Relaxed structures from a DFT study of an N vacancy near the interface of SiO2 on the polar faces of Al0.25Ga0.75N

They can include metastable forms and reference structures, such as a clean host or a free molecule. Learned potentials proposed many of the starting structures, and made any amorphous part.

A periodic cell (Al40Ga118H12N149O146Si66, charge +3), relaxed in HSE06:
531
Lattice="11.0371 11.4701 0 -11.9201 11.4701 0 0.8757 -0.6175 24.9292" pbc="T T T"
N -2.98 7.177 0.493
N -9.166 8.824 0.467
N 2.309 8.838 0.457
N -3.419 18.644 0.494
N -6.85 11.062 0.634
N 4.632 11.063 0.596
N -2.069 4.156 0.698
N 3.302 5.719 0.734
N 0.167 6.447 0.719
N -6.049 7.925 0.704
N 5.428 7.934 0.699
N -2.51 15.626 0.703
N 2.86 17.181 0.735
N -0.273 17.911 0.723
N -5.675 16.366 0.764
N 5.804 16.36 0.756
N -1.106 1.132 0.946
N 1.041 3.399 0.866
N -0.714 9.563 0.855
N -3.682 10.313 0.867
N 7.79 10.319 0.862
N -10.023 11.883 0.92
N 1.452 11.886 0.879
N -1.54 12.601 0.945
N -4.684 13.377 0.89
N 6.788 13.373 0.88
N 0.6 14.862 0.862
N -1.161 21.029 0.858
N -7.777 14.159 1.01
N 3.7 14.162 0.96
Ga -3.446 5.407 1.246
Ga -1.18 7.714 1.231
Ga -7.377 9.282 1.208
Ga 4.101 9.304 1.215
Ga -3.881 16.88 1.249
Ga -1.622 19.176 1.232
Ga -0.323 4.705 1.34
Ga 1.925 7.042 1.265
Ga -4.25 8.504 1.31
Ga 7.226 8.511 1.304
Al -10.421 10.049 1.268
Al 1.063 10.068 1.277
Ga -5.102 11.553 1.341
Ga -8.164 12.312 1.333
Ga 3.314 12.316 1.313
Ga -0.756 16.165 1.345
Ga 1.487 18.49 1.273
Ga -2.466 2.394 1.409
Ga 2.789 3.987 1.423
Al 5.026 6.181 1.379
Al -1.978 10.854 1.442
Al 9.49 10.853 1.439
Ga 6.357 11.553 1.351
Ga -2.891 13.864 1.413
Ga 2.354 15.437 1.43
Al 4.585 17.635 1.381
Al 0.587 1.663 1.453
Al 0.162 13.123 1.459
Ga -5.988 14.649 1.507
Ga 5.472 14.638 1.503
N -3.435 5.455 3.246
N -1.199 7.726 3.218
N -7.363 9.212 3.229
N 4.117 9.234 3.225
N 1.111 9.989 3.202
N -3.871 16.927 3.248
N -1.636 19.189 3.22
N 0.665 21.44 3.205
N 0.621 1.658 3.327
N -0.304 4.699 3.294
N 5.015 6.228 3.287
N 1.977 7.025 3.262
N -4.312 8.486 3.27
N 7.17 8.488 3.262
N -2.022 10.797 3.322
N 9.454 10.796 3.32
N -5.12 11.562 3.309
N 6.343 11.561 3.308
N 3.296 12.328 3.291
N 0.195 13.118 3.327
N -0.74 16.162 3.296
N 4.573 17.686 3.288
N 1.54 18.482 3.269
N 2.807 4.019 3.373
N -8.187 12.331 3.398
N -2.936 13.879 3.364
N 8.536 13.882 3.36
N -5.988 14.688 3.433
N 5.475 14.677 3.419
N 2.375 15.468 3.367
Ga -10.024 11.78 3.813
Ga 1.025 3.452 3.938
Ga -2.084 4.217 3.921
Al 3.269 5.779 3.902
Ga 0.17 6.494 3.867
Ga -2.954 7.223 3.892
Al -6.04 7.974 3.867
Al 5.433 8.003 3.86
Al 2.394 8.774 3.876
Ga -0.679 9.503 3.856
Ga -3.794 10.268 3.915
Ga 7.664 10.277 3.911
Ga -6.85 10.972 3.853
Ga 4.582 11.026 3.915
Ga 1.521 11.802 3.87
Ga -1.579 12.597 3.924
Ga 9.871 12.598 3.922
Ga 3.688 14.125 3.943
Ga -7.778 14.197 3.898
Ga 0.6 14.907 3.944
Ga -2.516 15.686 3.922
Al 5.889 16.443 3.916
Al -5.581 16.471 3.914
Al 2.829 17.214 3.908
Ga -0.268 17.95 3.872
Ga -3.398 18.7 3.889
Al 1.951 20.219 3.881
Ga -1.142 20.963 3.855
Ga -4.688 13.344 3.968
Ga 6.771 13.344 3.965
N 3.244 5.774 5.813
N -6.054 8.028 5.791
N 5.429 8.038 5.78
N 2.416 8.755 5.808
N -0.69 9.517 5.811
N -9.999 11.807 5.824
N 1.508 11.817 5.821
N 5.897 16.445 5.817
N -5.58 16.461 5.817
N 2.802 17.228 5.816
N -3.383 18.729 5.849
N 1.978 20.217 5.826
N -1.132 20.988 5.815
N 1.003 3.453 5.882
N -2.027 4.221 5.876
N 0.194 6.461 5.851
N -2.945 7.252 5.854
N -3.848 10.315 5.889
N 7.639 10.316 5.878
N -6.859 10.996 5.891
N 4.611 11.016 5.886
Ga -8.2 12.314 5.941
N -1.589 12.588 5.866
N 9.888 12.588 5.869
N -4.722 13.309 5.918
N 6.761 13.313 5.905
N -7.792 14.147 5.919
N 3.683 14.123 5.887
N 0.564 14.918 5.878
N -2.469 15.69 5.877
N -0.243 17.928 5.857
Ga 0.611 1.642 6.447
Ga 2.767 4 6.43
Al -0.294 4.715 6.448
Al 1.929 7.011 6.403
Al 4.153 9.268 6.445
Ga 1.068 10.045 6.449
Ga -2.025 10.786 6.433
Ga 9.44 10.784 6.443
Ga -2.914 13.873 6.45
Ga 8.541 13.877 6.444
Ga 2.349 15.426 6.449
Al -0.721 16.169 6.447
Al 1.498 18.446 6.421
Ga 0.62 21.486 6.436
Ga -3.392 5.469 6.511
Ga 5.025 6.271 6.487
Ga -1.165 7.755 6.456
Ga -4.289 8.506 6.49
Ga 7.188 8.518 6.491
Al -7.326 9.238 6.451
Al -5.134 11.562 6.485
Al 6.334 11.562 6.479
Ga 3.268 12.315 6.473
Ga 0.192 13.097 6.465
Ga -5.979 14.682 6.456
Ga 5.463 14.657 6.479
Ga -3.816 16.951 6.504
Ga 4.579 17.705 6.489
Ga -1.604 19.214 6.451
N -0.285 4.684 8.34
N 1.922 7.004 8.309
N -0.719 16.14 8.334
N 1.51 18.438 8.328
N 0.65 1.629 8.403
N 2.79 3.994 8.376
N -1.195 7.786 8.409
N -7.272 9.231 8.39
N 4.19 9.24 8.364
N 1.076 10.11 8.42
N -2.013 10.776 8.376
N 9.466 10.774 8.392
N -5.188 11.581 8.401
N 6.335 11.581 8.38
N 3.242 12.358 8.43
N 0.22 13.053 8.413
N -2.938 13.855 8.374
N 8.537 13.87 8.37
N 5.434 14.696 8.437
N -5.987 14.752 8.422
N 2.377 15.388 8.387
N -1.624 19.238 8.406
N 0.642 21.522 8.414
N -3.435 5.451 8.469
N 5.074 6.26 8.497
N -4.341 8.489 8.47
N 7.153 8.49 8.463
N -3.845 16.938 8.461
N 4.629 17.692 8.49
Ga 0.123 6.486 8.941
Ga 2.391 8.794 8.921
Al 3.685 14.145 8.935
Ga -0.304 17.927 8.938
Ga -2.059 4.178 9.014
Ga 3.261 5.804 9.022
Ga -3.735 10.258 9.006
Ga 7.666 10.291 9.004
Ga 4.571 11.053 9.023
Ga -1.587 12.581 8.968
Ga 9.813 12.586 8.984
Ga -4.683 13.392 9.035
Ga 6.763 13.383 9.02
Al -7.687 14.603 9.017
Ga 0.605 14.859 9.034
Ga -2.479 15.641 9.008
Ga 2.843 17.138 9.033
Ga 1.959 20.204 8.955
Ga 1.022 3.435 9.059
Ga -2.945 7.236 9.107
Ga -0.673 9.546 9.085
Al 1.53 11.85 9.051
Al 5.893 16.405 9.135
Al -5.532 16.498 9.137
Ga -3.387 18.727 9.106
Ga -1.176 20.97 9.106
Al -6.02 7.928 9.162
Al 5.439 8.035 9.151
Al -6.573 10.711 9.191
Ga -10.324 11.733 9.242
N -7.82 14.159 10.724
N 3.659 14.198 10.769
N -2.033 4.106 10.922
N 0.166 6.497 10.865
N 2.372 8.693 10.854
N -3.765 10.295 10.918
N 7.719 10.298 10.919
N -1.614 12.59 10.867
N 9.892 12.59 10.882
N -2.477 15.58 10.916
N -0.275 17.961 10.859
N 1.929 20.148 10.881
N 1.002 3.321 10.996
N 3.204 5.732 11.004
N -2.933 7.247 11.044
N -6.933 11.004 10.971
N 4.545 11.027 11.01
N 1.566 11.865 11.002
N -4.656 13.393 10.977
N 6.828 13.386 10.969
N 0.557 14.778 10.98
N 2.775 17.188 11.012
N -3.369 18.719 11.046
N -6.123 8.078 11.139
N 5.356 8.085 11.142
N -0.633 9.587 11.084
N -9.905 11.86 11.105
N -5.604 16.406 11.089
N 5.886 16.399 11.095
N -1.064 21.068 11.098
Al 1.876 6.972 11.209
Al 1.444 18.402 11.198
Ga -0.292 4.697 11.533
Ga -5.063 11.598 11.539
Ga 6.363 11.584 11.517
Ga -8.064 12.474 11.543
Ga 3.378 12.478 11.512
Al -2.868 13.851 11.547
Ga -0.71 16.14 11.521
Al 0.536 1.583 11.632
Ga 2.738 3.92 11.647
Ga 1.199 10.064 11.6
Ga -2.014 10.842 11.569
Ga 9.441 10.838 11.585
Al 0.118 13.006 11.555
Al 8.586 13.846 11.555
Ga 5.386 14.546 11.58
Ga -6.068 14.563 11.589
Ga 2.318 15.35 11.647
Ga -3.311 5.408 11.662
Ga -1.138 7.75 11.748
Ga -4.242 8.534 11.692
Ga 7.232 8.551 11.684
Al -7.529 9.3 11.688
Al 3.952 9.348 11.659
Ga -10.281 10.008 11.693
Ga -3.738 16.884 11.66
Ga 4.98 6.237 11.806
Ga 4.539 17.662 11.809
Ga -1.574 19.198 11.753
O -6.903 13.419 12.989
O 4.623 13.445 13.021
H 2.922 3.727 13.145
O -8.819 9.759 13.12
O 2.668 9.755 13.102
O 0.239 0.933 13.211
O -0.231 12.379 13.152
O -2.614 13.592 13.234
O 8.894 13.597 13.235
H 2.369 15.25 13.168
O -0.546 16.64 13.246
O -0.077 5.143 13.266
H -0.935 7.849 13.267
O -5.025 11.372 13.291
O 6.506 11.397 13.282
H -1.349 19.342 13.267
O -2.759 5.252 13.362
O 7.537 8.915 13.448
O -3.229 16.695 13.367
O -3.968 8.914 13.454
O 4.959 6.016 13.616
O 4.537 17.519 13.627
O -2.427 11.039 13.716
O 9.084 11.036 13.717
Si 7.49 10.402 14.042
Si -1.632 12.543 13.952
Si 9.849 12.545 13.98
Si -4.002 10.399 14.051
Si -1.385 5.232 14.197
Si -1.843 16.701 14.187
O 3.247 7.68 14.566
Si -6.76 13.724 14.629
Si 4.75 13.731 14.641
O 2.801 19.15 14.582
Si -8.496 9.255 14.709
Si 2.992 9.264 14.678
O -5.572 14.85 14.725
O 5.929 14.866 14.766
Si 4.104 6.345 14.948
O -7.101 10.01 14.914
O 4.39 10.011 14.905
Si 3.677 17.817 14.959
O -8.231 14.178 15.104
O 3.277 14.178 15.133
O -1.321 3.982 15.207
O 2.965 5.21 15.21
O -1.386 6.538 15.18
O -1.752 15.456 15.198
O 2.541 16.683 15.217
O -1.855 18.016 15.159
O -0.872 1.447 15.509
O -6.364 12.459 15.523
O 5.145 12.462 15.539
O -1.293 12.917 15.476
O -4.587 10.479 15.563
O 6.907 10.468 15.555
O 1.135 3.215 15.688
O 0.707 14.688 15.683
Si 2.661 3.74 15.821
O -9.612 9.525 15.83
O 1.882 9.522 15.817
Si 2.238 15.207 15.819
O -4.198 17.049 15.849
O -3.739 5.582 15.868
Si -6.138 10.9 15.863
Si 5.356 10.898 15.854
Si -0.429 2.944 16.027
Si -0.857 14.41 16.007
Si -4.828 15.536 16.024
Si 6.663 15.542 16.059
O -6.47 6.586 16.327
O 4.997 6.576 16.315
Si -2.546 6.652 16.286
Si -3.007 18.125 16.273
O -2.845 8.25 16.513
O 8.618 8.251 16.514
O -0.559 9.629 16.64
O -1.015 21.099 16.644
O -3.811 14.479 16.696
O 7.678 14.486 16.736
O -6.036 15.735 17.084
O 5.459 15.749 17.123
Si 0.963 9.374 17.167
Si 0.502 20.842 17.181
Si -2.006 9.372 17.347
Si 9.455 9.374 17.349
O -6.636 10.576 17.349
O 4.868 10.557 17.342
O 2.967 3.775 17.379
O 2.524 15.26 17.381
O -0.881 3.06 17.583
Si 5.556 5.752 17.637
O -2.868 10.722 17.612
O 8.603 10.729 17.621
O -1.331 14.513 17.559
O -2.04 6.154 17.739
Si 5.121 17.237 17.658
O -2.491 17.618 17.719
O 1.077 7.919 17.914
O 0.624 19.386 17.919
Si -2.891 14.422 18.045
Si -2.439 2.962 18.081
O -10.068 10.519 18.244
O 1.425 10.523 18.23
O -4.583 6.276 18.477
O 6.89 6.258 18.455
Si 3.113 4.59 18.747
O 4.37 5.613 18.711
Si 2.674 16.069 18.749
O 3.924 17.104 18.721
O -1.605 8.901 18.845
O -3.093 13.042 18.83
O -2.059 20.368 18.845
Si -3.078 5.769 18.922
Si -6.564 10.995 18.914
Si 4.919 10.996 18.899
Si -3.459 11.485 18.938
Si 8.017 11.495 18.948
O 8.412 13.047 18.861
Si -3.526 17.226 18.902
O 1.81 5.519 18.974
O -3.385 15.613 19.038
O 1.366 16.99 18.982
O -2.934 4.157 19.071
O 4.043 12.347 19.111
O -7.426 12.351 19.146
O -5.028 11.341 19.153
O 6.447 11.373 19.153
Si 1.372 7.047 19.277
Si 0.92 18.513 19.282
O 3.379 3.41 19.803
O -7.052 9.711 19.792
O 4.438 9.713 19.784
Si -10.253 11.077 19.77
Si 1.24 11.081 19.757
O 2.944 14.885 19.799
O 2.095 1.151 19.977
O 2.601 7.782 20.021
O 1.662 12.626 19.969
O 2.143 19.257 20.029
Si -8.348 13.308 20.094
Si 3.142 13.31 20.073
Si -1.53 9.835 20.176
Si 9.932 9.826 20.18
O 11.175 10.847 20.193
O -0.291 10.857 20.179
O -2.593 6.49 20.278
O 0.083 6.883 20.265
O -2.819 10.787 20.252
O 8.646 10.779 20.258
O -3.042 17.941 20.262
O -0.371 18.347 20.265
Si -8.231 9.085 20.718
Si 3.261 9.085 20.71
O -9.356 10.239 20.817
O 2.132 10.236 20.802
Si -1.311 7.122 21.042
Si -1.768 18.579 21.036
O -1.457 8.713 21.316
O -1.918 20.168 21.314
O -7.611 13.357 21.531
O 3.902 13.358 21.495
O -6.128 11.238 22.11
O 5.365 11.225 22.093
O -7.846 8.658 22.245
O 3.64 8.655 22.238
O -1.846 17.918 22.547
O -1.392 6.463 22.555
Si -6.682 12.646 22.617
Si 4.81 12.635 22.591
O 5.363 4.21 23.236
O -5.348 8.646 23.206
O 6.152 8.64 23.179
O 4.926 15.682 23.237
O 0.006 4.29 23.305
O 1.564 7.316 23.268
O -0.439 15.757 23.306
O 1.12 18.783 23.278
O -1.261 1.922 23.397
O -2.689 4.11 23.408
O 2.765 4.7 23.369
O -4.081 6.26 23.407
O 7.396 6.252 23.414
O -5.498 13.424 23.411
O -1.712 13.388 23.409
O 5.995 13.418 23.379
O -3.133 15.578 23.415
O 2.325 16.171 23.364
Ga -5.45 10.387 23.531
Ga 6.035 10.381 23.523
O 1.117 12.348 23.53
O 1.563 0.872 23.568
O 4.679 6.622 23.564
O -2.756 8.331 23.587
O 8.734 8.323 23.593
Si 2.712 8.38 23.553
O -3.711 10.911 23.627
O 7.779 10.907 23.597
O 4.234 18.09 23.567
Si 2.276 19.837 23.564
Ga 1.204 5.576 23.684
Si -2.523 6.744 23.676
O -9.442 9.856 23.737
O 2.024 9.863 23.696
O -1.135 10.345 23.65
O 10.352 10.338 23.655
O 3.699 12.125 23.739
Ga -4.897 15.202 23.728
Ga 6.584 15.186 23.723
Ga 0.764 17.038 23.688
Si -2.965 18.207 23.678
Si -1.26 3.466 23.806
Si 6.155 7.24 23.85
O -7.773 12.123 23.784
Si -1.703 14.933 23.812
Ga -0.196 0.586 23.885
Si 4.214 5.086 23.855
Si -5.326 7.234 23.854
Ga -0.628 12.06 23.883
Si 3.774 16.549 23.858
Si 8.875 9.848 24.019
Si -2.604 9.85 24.024
Si 2.292 11.416 24.047
Si -9.182 11.411 24.078
H 1.943 2.766 24.77
H 0.106 9.046 24.765
H -3.843 12.737 24.795
H 7.627 12.726 24.785
H 1.503 14.226 24.767
H -0.348 20.511 24.768
H -6.798 13.56 24.923
H 4.672 13.58 24.876
